Calculations on a neutral O vacancy in α-SnO (P4/nmm) (32-atom cell) with PBE+D3(BJ) yield an average outward relaxation of the first-neighbor shell around the defect of -0.044 Å and a maximum host-atom displacement of 0.046 Å.

With DFT (PBEsol), we obtain for a neutral vacant Al site (VAl) in rhombohedral LaYAl₂O₆ (No. 155) (40-atom cell) an average outward relaxation of the first-neighbor shell around the defect of 0.121 Å and a maximum host-atom displacement of 0.572 Å.

Calculations on a neutral S-on-Se antisite (SSe) in rhombohedral ordered MnS₀.₅Se₀.₅ (No. 166) (28-atom cell) with DFT (PBEsol) yield an average outward relaxation of the first-neighbor shell around the defect of -0.116 Å and a maximum host-atom displacement of 0.123 Å.

Calculations on a neutral Ge-on-Ni antisite (GeNi) (next to 8 Ni and 4 Si) in tetragonal ordered Ni₃Ge₀.₅Si₀.₅ (No. 123) (32-atom cell) with DFT (PBE) yield an average outward relaxation of the first-neighbor shell around the defect of 0.028 Å and a maximum host-atom displacement of 0.158 Å.

With DFT (PBEsol), we obtain for a neutral vacant As site (VAs) in rhombohedral ordered Li₃Sb₀.₅As₀.₅ (No. 166) (32-atom cell) an average outward relaxation of the first-neighbor shell around the defect of -0.002 Å and a maximum host-atom displacement of 0.137 Å.

With DFT (PBEsol), we obtain for a neutral Ag-on-Cu antisite (AgCu) (site 4 of 4) in monoclinic AgCu₇O₄ (No. 12) (36-atom cell) an average outward relaxation of the first-neighbor shell around the defect of 0.232 Å and a maximum host-atom displacement of 0.233 Å.

Calculations on a neutral Ag vacancy in Ag (Fm-3m) (27-atom cell) with DFT (r2SCAN) yield an average outward relaxation of the first-neighbor shell around the defect of -0.035 Å and a maximum host-atom displacement of 0.035 Å.

Calculations on a neutral vacant Nb site (VNb) in hexagonal NbMoS₄ (No. 187) (24-atom cell) with PBE+D3(BJ) yield an average outward relaxation of the first-neighbor shell around the defect of 0.027 Å and a maximum host-atom displacement of 0.059 Å.

With DFT (r2SCAN), we obtain for a neutral As-on-Sb antisite (site 3 of 3) in Al2AsSb (P3m1) (48-atom cell) an average outward relaxation of the first-neighbor shell around the defect of -0.132 Å and a maximum host-atom displacement of 0.185 Å.

With DFT (r2SCAN), we obtain for a neutral vacant Te site (VTe) (next to 2 Al and 2 Cd) in orthorhombic AgCd₂AlTe₄ (No. 25) (32-atom cell) an average outward relaxation of the first-neighbor shell around the defect of -0.134 Å and a maximum host-atom displacement of 0.967 Å.

With DFT (PBEsol), we obtain for a neutral vacant In site (VIn) in trigonal InGaAl₂Sb₄ (No. 156) (32-atom cell) an average outward relaxation of the first-neighbor shell around the defect of -0.453 Å and a maximum host-atom displacement of 0.499 Å.

With DFT (r2SCAN), we obtain for a neutral vacant N site (VN) in w-BN (No. 186) (48-atom cell) an average outward relaxation of the first-neighbor shell around the defect of 0.024 Å and a maximum host-atom displacement of 0.108 Å.

Calculations on a neutral Nb-on-Te antisite (NbTe) (site 2 of 4) in monoclinic Ta₂NbSe₂Te₄ (No. 8) (27-atom cell) with PBE+D3(BJ) yield an average outward relaxation of the first-neighbor shell around the defect of 0.037 Å and a maximum host-atom displacement of 0.231 Å.

Calculations on a neutral Sn-on-Hf antisite (8-fold site) in Hf2SnSiO8 (I-4m2) (24-atom cell) with DFT (PBE) yield an average outward relaxation of the first-neighbor shell around the defect of 0.018 Å and a maximum host-atom displacement of 0.071 Å.

Calculations on a neutral vacant In site (VIn) in hexagonal In₂MnFeO₆ (No. 187) (30-atom cell) with DFT (PBEsol) yield an average outward relaxation of the first-neighbor shell around the defect of 0.294 Å and a maximum host-atom displacement of 0.362 Å.

Calculations on a neutral La-on-Mo antisite in LaMo6S8 (R-3) (30-atom cell) with DFT (PBE) yield an average outward relaxation of the first-neighbor shell around the defect of 0.099 Å and a maximum host-atom displacement of 0.828 Å.